Calculated properties

- F diffusion along the Σ5 (210)[001] symmetric tilt grain boundary in fcc Rh: GGA-PBEsol (remark: the same calculation in r2SCAN missed its lab check) diffusion barrier of interstitial F along [001] 0.79 eV, diffusion barrier of interstitial F along [1-20] 1.25 eV
- diffusion of F along a Σ9 (114)[1-10] symmetrical tilt grain boundary in body-centred cubic W: RPBE (remark: the same calculation in r2SCAN missed its lab check) diffusion barrier of interstitial F along [1-10] 0.88 eV, diffusion barrier of interstitial F along [22-1] 3.72 eV